Calculated properties

ωB97X-D3(BJ) gives the transition state of the gas-phase ligand exchange GeH4 + Al(N(CH3)2)3 → GeH3N(CH3)2 + AlH(N(CH3)2)2 (on the S = 0 spin surface) a magnitude of ν_imag of 237 cm-1, a length of the extra germanium-aluminum bond connecting the two reaction partners of 2.82 Å, a Mayer bond order for the additional inter-reactant Ge-Al bond of 0.24 and a q_Hirshfeld (first reactant fragment) of -0.01 e.
ωB97X-D3(BJ) gives the gas-phase ligand-exchange TS for SiH2I2 + SiCl4 → SiHClI2 + SiHCl3 (on the S = 0 spin surface) a magnitude of ν_imag of 135 cm-1, a length of the additional Si–Si bond between the two reactants of 2.98 Å, an additional inter-reactant Si–Si bond order (Mayer) of 0.13 and a q_Hirshfeld (first reactant fragment) of -0.02 e.
B3LYP-D4/C-PCM predicts that the second transition state in the aqueous cleavage of the In-O bond of [In(OH)3-OSi(OH)3]⁻ (a cluster model of a silicate of In) by HCl (3 further explicit waters, etchant at 1 mol/L, its parts already together, a path on which the metal first binds the new group; at this point: 2 H transfers) has a magnitude of the imaginary frequency ν‡ of 1135 cm-1.
ωB97X-D3(BJ) gives the transition state of the gas-phase ligand exchange CrO2Cl2 + SiH(CH3)3 → CrH(O)2Cl + SiCl(CH3)3 (singlet path) a magnitude of ν_imag of 170 cm-1, a length of the extra chromium-silicon bond connecting the two reaction partners of 3.00 Å, a Mayer bond order for the additional inter-reactant Cr-Si bond of 0.19 and a q_Hirshfeld (first reactant fragment) of -0.23 e.
ωB97X-D3(BJ) gives the SiHCl2OCH3 + CH3OH → SiHCl(OCH3)2 + HCl TS (protolysis, gas phase) (on the S = 0 spin surface) a magnitude of ν_imag of 125 cm-1 and a q_Hirshfeld (first reactant fragment) of -0.26 e.
ωB97X-D3(BJ) gives the first-order saddle point along the gas-phase oxidative-addition pathway from RhCl3 + Cl2 to RhCl5 (triplet pathway) a magnitude of ν_imag of 590 cm-1, a q_Hirshfeld (first reactant fragment) of -0.20 e and an excess of spin-up over spin-down electrons on the first reactant's atoms of 1.49.
ωB97X-D3(BJ) gives the transition state of the gas-phase ligand exchange GeH2(CH3)2 + Al(CH3)3 → GeH(CH3)3 + AlH(CH3)2 (singlet path) a magnitude of ν_imag of 280 cm-1, a length of the extra germanium-aluminum bond connecting the two reaction partners of 2.72 Å, a Mayer bond order for the additional inter-reactant Ge-Al bond of 0.25 and a q_Hirshfeld (first reactant fragment) of 0.09 e.
ωB97X-D3(BJ) predicts that the transition state of the gas-phase ligand exchange WH2Cp2 + Al(C2H5)3 → WH(C2H5)Cp2 + AlH(C2H5)2 (on the S = 0 spin surface) has a magnitude of ν_imag of 497 cm-1, a length of the extra tungsten-aluminum bond connecting the two reaction partners of 3.20 Å, a Mayer bond order for the additional inter-reactant W-Al bond of 0.26 and a q_Hirshfeld (first reactant fragment) of 0.38 e.
ωB97X-D3(BJ) predicts that the transition state of the gas-phase oxidative addition Rh(hfac)(CO) + CH3CH2I → Rh(C2H5)(hfac)I(CO) (singlet path; hfac: hexafluoroacetylacetonate) has a magnitude of ν_imag of 295 cm-1 and a q_Hirshfeld (first reactant fragment) of -0.11 e.
ωB97X-D3(BJ) predicts that the gas-phase ligand-exchange TS for SiCl(CH3)3 + GeH4 → SiH(CH3)3 + GeH3Cl (on the S = 0 spin surface) has a magnitude of ν_imag of 197 cm-1, a length of the extra silicon-germanium bond connecting the two reaction partners of 3.02 Å, a Mayer bond order for the additional inter-reactant Si-Ge bond of 0.18 and a q_Hirshfeld (first reactant fragment) of -0.12 e.
ωB97X-D3(BJ) predicts that the transition state of the gas-phase reaction CoCp(CO) + Si(OOH)(OSiH3)3 → CoH(OOSi(OSiH3)3)Cp(CO) (triplet path; second reactant: a molecular model of a hydroperoxide; surface modeled: silica) has a magnitude of ν_imag of 734 cm-1, a length of the extra cobalt-oxygen bond connecting the two reaction partners of 2.36 Å, a Mayer bond order for the additional inter-reactant Co-O bond of 0.16, a q_Hirshfeld (first reactant fragment) of 0.25 e and an excess of spin-up over spin-down electrons on the first reactant's atoms of 1.98.
ωB97X-D3(BJ) predicts that the transition state of the gas-phase protolysis Rh(MeCp)(chd) + N2H4 → Rh(NH2NH)(chd) + MeCpH (singlet path; MeCpH: 1-methylcyclopentadiene, chd: 1,3-cyclohexadiene) has a magnitude of ν_imag of 559 cm-1 and a q_Hirshfeld (first reactant fragment) of 0.12 e.